Calculations on a free-standing (10-10) film of 6 cation layers cut from wurtzite (P63mc) AlN (3×2 cell, bare, doped with 1 In for Al per 92 Å² cell, dopants in the outermost cation layer) with r2SCAN on r2SCAN+rVV10 geometries (remark: not checked against measurements) yield a solution energy (taking up wurtzite InN and giving off wurtzite AlN) of -0.097 eV per In and a doping-induced change in the vacuum level difference (dopant-side surface minus opposite surface) of -0.17 eV.